First-principles data

When tetragonal SrNi₂P₂ in I4/mmm (r2SCAN structure) is calculated with LAK, the ballistic conductance per area (across the (001) plane) is 0.370 ×10¹⁵ S/m², the ballistic conductance per area (across the (100) plane) is 0.821 ×10¹⁵ S/m², the ballistic conductance per area (across the (110) plane) is 0.803 ×10¹⁵ S/m², the ballistic conductance per area (across the (101) plane) is 0.791 ×10¹⁵ S/m² and the ballistic conductance per area (across the (111) plane) is 0.788 ×10¹⁵ S/m². We ran rev-vdW-DF2 on O_Mo in Mo₃Si(110) (Si-terminated, site depth 2.4 Å) (O relaxes off the site) (remark: this method missed its lab check on pure metals) and found that its substitution energy (O taken from gaseous H2O minus H2, Mo returned to solid Mo) is 2.43 eV and its segregation energy (from the like site 4.1 Å deep, negative if this site is favored) is -0.27 eV.